Calculated properties

| formula | system | method | mean in-plane Young's modulus of the sheet [N/m] |
|---|---|---|---|
| niobium disulfide (NbS$_2$) | two-dimensional crystal | optB88-vdW | 88.00 |
| W3Te5Se | sheet | Stillinger-Weber (force field) | 89.35 |
| Si5C3 | sheet | r²SCAN | 132.4 |
| GaInSTe | two-dimensional crystal | PBEsol | 58.10 |